Simulation summary

We ran TASK on interstitial H near the interface of GeO2 on Ge(110) (1.8 Å into the amorphous GeO2 from interface 2, bonded to 1 O at charge +1, bonded to 1 O at charge -1) (remark: one site in one model; shallow levels aren't counted; the H stays a proton, with its electrons on the stack's own atoms; its depth differs with its charge) and found that its stable charge with the Fermi level at the VBM of Ge is 1 e and its stable charge with the Fermi level at the CBM of Ge is -1 e.